Computed values

With HSE06 ΔSCF on r²SCAN+rVV10 geometries, we obtain for a surface Mg atom (bonded to 5 O, and to Cl of the adsorbate; 0.1 Å above the adsorbate-free surface's top heavy atom; one of 2 alike) beside the adsorbed product of the step Si2Cl6 → SiCl3* + SiCl3* (SiCl3 = trichlorosilyl) on pristine MgO (100) facet (θ = 0.71 nm⁻²) (remark: its lab check passed, but had no case like this; its calibration, in a metal, may not carry over; the product may have lower forms) a Mg 2p3/2 binding energy (referenced to the vacuum level of the adsorbate-free surface, calibrated to one measured line) of 53.74 eV.